Task: estimate the HSE06 result for an O vacancy holding two H (charge +1; as two H on metals; the missing O was bonded to 2 Ga and 1 Zn; nearest metals Ga at 1.8 Å, Ga at 2.2 Å, Zn at 2.3 Å, Ga at 2.9 Å and Ga at 3.2 Å) in non-crystalline Ga-Zn oxide of metal composition Ga:Zn = 5:1 (remark: not checked against measurements; a learned potential made the glass; the structure isn't a minimum in HSE06).
Answer: energy relative to the mean of the two neighbouring charge states (positive if this form is never stable) 2.10 eV

Task: estimate the HSE06 result for interstitial H (charge 0; as H on metal; nearest metals Zn at 1.7 Å, Zn at 1.8 Å, Zn at 1.9 Å, Zn at 2.8 Å and Zn at 3.5 Å) in non-crystalline Ga-Zn oxide of metal composition Ga:Zn = 1:2 (remark: not checked against measurements; a learned potential made the glass; the structure isn't a minimum in HSE06).
Answer: energy relative to the mean of the two neighbouring charge states (positive if this form is never stable, counting only the hydride at -1) 1.97 eV